[DD-PBE0 on HSE06 geometries] monoclinic HfO2 [P21/c], interstitial Hf, charge +3, spin 1/2, about C1 symmetry, nucleus: O with 3 Hf at 2.00 to 2.08 Å, 3.98 Å from the atom with the most spin: isotropic ¹⁷O hyperfine coupling a = -1.03 MHz, axial ¹⁷O hyperfine coupling b (A∥ = a + 2b) = -2.75 MHz, quadrupole coupling eQVzz/h of ¹⁷O = -1.26 MHz, net spin on the atom (in its Voronoi cell) = 0.019 electrons
[r²SCAN on HSE06 geometries] quartz (SiO2) [P3221, #154], O(i), charge +1, spin 1/2, about C1 symmetry, nucleus: O with 2 Si at 1.58 to 1.64 Å, 3.34 Å from the atom with the most spin (remark: in a test radical the isotropic part was over 25% off the all-electron value): isotropic ¹⁷O hyperfine coupling a = -2.28 MHz, axial ¹⁷O hyperfine coupling b (A∥ = a + 2b) = -4.28 MHz
[PBEsol on HSE06 geometries] theta-Al2O3, V(O), charge -1, spin 1/2, on the O site with 3 Al at a mean 1.79 Å, about Cs symmetry, nucleus: O with 4 Al at 1.80 to 2.00 Å, 1.96 Å from the atom with the most spin: isotropic ¹⁷O hyperfine coupling a = -14.5 MHz, axial ¹⁷O hyperfine coupling b (A∥ = a + 2b) = -0.25 MHz, quadrupole coupling eQVzz/h of ¹⁷O = -0.93 MHz, net spin on the atom (in its Voronoi cell) = 0.003 electrons
[HSE] rutile TiO2 [P42/mnm], Al on Ti's site, charge +1, spin 1, about Cs symmetry, nucleus: O with 3 Ti at 1.95 to 1.96 Å, 2.73 Å from the atom with the most spin, mean of 4 alike: isotropic ¹⁷O hyperfine coupling a = -1.64 MHz, axial ¹⁷O hyperfine coupling b (A∥ = a + 2b) = -1.84 MHz, quadrupole coupling eQVzz/h of ¹⁷O = 1.72 MHz, field-gradient asymmetry η = 0.74, net spin on the atom (in its Voronoi cell) = 0.019 electrons, net s spin on the atom (in its PAW sphere) = 0.001 electrons